Computed values

When Y3Se2 [No. 167] is calculated with PBEsol+SOC, the mean density of states in a window of roughly ±0.2 eV centred on EF is 0.834 states/eV per atom.
We ran HSE on the (11-20) face of TiRhZn [No. 164] (d_slab = 6.5 Å) and found that its mean density of states in a window of roughly ±0.2 eV centred on EF is 0.507 states/eV per atom.
We ran HSE on TmNi2P2 [No. 139] and found that its mean density of states in a window of roughly ±0.2 eV centred on EF is 0.630 states/eV per atom, its spin polarization near EF is -56.15 % and its maximum spin magnetic moment on a single atom is 1.307 μB.
We ran GGA-PBEsol on Nb5In [No. 123] and found that its mean density of states in a window of roughly ±0.2 eV centred on EF is 0.770 states/eV per atom.
When the (11-20) surface of SnSi3C [R3m] (5.5 Å film) is calculated with r²SCAN+SOC, the mean density of states in a window of roughly ±0.2 eV centred on EF is 0.233 states/eV per atom.
When Ni3Sn-type La3Al [P63/mmc] is calculated with GGA-PBEsol, the mean density of states in a window of roughly ±0.2 eV centred on EF is 1.160 states/eV per atom.
When the (11-20) face of Ta2BP [No. 194] (d_slab = 5.0 Å) is calculated with GGA-PBEsol, the mean density of states in a window of roughly ±0.2 eV centred on EF is 0.502 states/eV per atom.
When the (10-10) face of Mg2Ir3Sb [No. 164] (d_slab = 11.5 Å) is calculated with r²SCAN, the mean density of states in a window of roughly ±0.2 eV centred on EF is 0.352 states/eV per atom.